An In atom (bonded to 6 O; 2.89 Å from the defect) at interstitial H (charge -1; as a hydroxyl; nearest metals Ga at 2.5 Å, In at 2.6 Å, In at 2.9 Å, Ga at 3.0 Å and In at 3.1 Å) in amorphous In-Ga-O with In:Ga = 3:1 was studied in DFT (r2SCAN) (remark: not checked against measurements; a learned potential made the glass; metals trap two of the electrons, and in HSE06 such forms are almost never as stable as charge +1; without the cell's charged background, about 0.2 eV higher per unit of positive charge; with the core hole its sign may differ), where its In 1s binding energy shift in the initial-state approximation, relative to the In mean in the pristine film equals 0.15 eV and its initial-state chemical shift of the In 1s XPS binding energy from the same atom's defect-free value equals 0.06 eV.
Within DFT (r2SCAN), an In atom (bonded to 5 O; 2.60 Å from the defect) at an O vacancy holding two H (charge +2; as one H on metal and a hydroxyl; the missing O was bonded to 3 In and 1 Zn; nearest metals Zn at 1.9 Å, In at 2.1 Å, In at 2.2 Å, In at 2.4 Å and In at 3.6 Å) in amorphous In-Ga-Zn oxide (In:Ga:Zn = 4:1:1) (remark: not checked against measurements; a learned potential made the glass; without the cell's charged background, about 0.2 eV higher per unit of positive charge; with the core hole its sign may differ) is found to have an In 1s binding energy shift in the initial-state approximation, relative to the In mean in the pristine film of 0.31 eV and an initial-state chemical shift of the In 1s XPS binding energy from the same atom's defect-free value of 0.34 eV.
Within DFT (r2SCAN), an In atom (bonded to 5 O; 3.62 Å from the defect) at an O vacancy holding one H (charge -1; as H on metal; the missing O was bonded to 3 In; nearest metals Ga at 1.6 Å, In at 2.1 Å, In at 2.1 Å, In at 2.2 Å and In at 3.9 Å) in amorphous In-Ga-Zn-O (In:Ga:Zn = 10:1:1) (remark: not checked against measurements; a learned potential made the glass; it may ionize in a larger cell; metals trap two of the electrons, and in HSE06 such forms are almost never as stable as charge +1; without the cell's charged background, about 0.2 eV higher per unit of positive charge; with the core hole its sign may differ) is found to have an In 1s binding energy shift in the initial-state approximation, relative to the In mean in the pristine film of -0.07 eV and an initial-state chemical shift of the In 1s XPS binding energy from the same atom's defect-free value of -0.03 eV.
An In atom (bonded to 5 O; to 6 O without the defect; 2.26 Å from the defect) at an O vacancy (charge 0; the missing O was bonded to 1 In and 2 Ga; nearest metals Ga at 1.5 Å, Ga at 1.5 Å, In at 2.3 Å, Ga at 2.7 Å and Ga at 3.5 Å) in amorphous In-Ga-Zn oxide (In:Ga:Zn = 2:3:1) was studied in DFT (r2SCAN) (remark: not checked against measurements; a learned potential made the glass; with the core hole its sign may differ), where its In 1s binding energy shift in the initial-state approximation, relative to the In mean in the pristine film equals 0.70 eV and its initial-state chemical shift of the In 1s XPS binding energy from the same atom's defect-free value equals 0.43 eV.
An In atom (with a share of the trapped electrons; neighbours O at 2.13, 2.13, 2.22, 2.52 and 2.63 Å; nearest metal In at 3.15 Å; 1.77 Å from the defect) at an O vacancy (charge 0; the missing O was bonded to 3 In; nearest metals In at 1.8 Å, In at 1.8 Å, In at 2.1 Å, Ga at 3.6 Å and Zn at 3.7 Å) in amorphous In-Ga-Zn-O (In:Ga:Zn = 3:1:2) was studied in DFT (r2SCAN) (remark: not checked against measurements; a learned potential made the glass; with the core hole its sign may differ), where its In 1s binding energy shift in the initial-state approximation, relative to the In mean in the pristine film equals 0.27 eV and its initial-state chemical shift of the In 1s XPS binding energy from the same atom's defect-free value equals 0.42 eV.
An In atom (bonded to 6 O; to 5 O without the defect; 2.65 Å from the defect) at interstitial H (charge +1; as a hydroxyl; nearest metals In at 2.6 Å, In at 2.7 Å, Ga at 3.0 Å, Ga at 3.0 Å and Zn at 3.4 Å) in InGaZnO4 in the amorphous phase was studied in DFT (r2SCAN) (remark: not checked against measurements; a learned potential made the glass; without the cell's charged background, about 0.2 eV higher per unit of positive charge; with the core hole its sign may differ), where its In 1s binding energy shift in the initial-state approximation, relative to the In mean in the pristine film equals 0.26 eV and its initial-state chemical shift of the In 1s XPS binding energy from the same atom's defect-free value equals 0.18 eV.
An In atom (bonded to 5 O; 3.45 Å from the defect) at an O vacancy holding two H (charge 0; as two H on metals; the missing O was bonded to 1 In, 2 Ga and 1 Zn; nearest metals Zn at 1.9 Å, Ga at 2.0 Å, In at 2.2 Å, Ga at 3.0 Å and Ga at 3.2 Å) in amorphous In-Ga-Zn oxide (In:Ga:Zn = 1:2:1) was studied in DFT (r2SCAN) (remark: not checked against measurements; a learned potential made the glass; includes a lasting rearrangement of the glass; with the core hole its sign may differ), where its In 1s binding energy shift in the initial-state approximation, relative to the In mean in the pristine film equals -0.04 eV and its initial-state chemical shift of the In 1s XPS binding energy from the same atom's defect-free value equals 0.02 eV.
An In atom (bonded to 6 O; 3.68 Å from the defect) at an O vacancy holding one H (charge +1; as H on metal; the missing O was bonded to 2 In and 2 Zn; nearest metals Zn at 1.8 Å, In at 2.2 Å, In at 2.4 Å, Zn at 2.6 Å and Zn at 3.0 Å) in amorphous In-Zn oxide (In:Zn = 1:3) was studied in DFT (r2SCAN) (remark: not checked against measurements; a learned potential made the glass; without the cell's charged background, about 0.2 eV higher per unit of positive charge; with the core hole its sign may differ), where its In 1s binding energy shift in the initial-state approximation, relative to the In mean in the pristine film equals 0.32 eV and its initial-state chemical shift of the In 1s XPS binding energy from the same atom's defect-free value equals -0.03 eV.